Computed values

compound & space group & theory & worst-axis ρ_0λ [×10⁻¹⁶ Ω m²] \\
\hline
Zr3N2 & R-3m & r²SCAN & 26.4 \\
V4GaAlN2 & P-6m2 & r²SCAN & 50.4 \\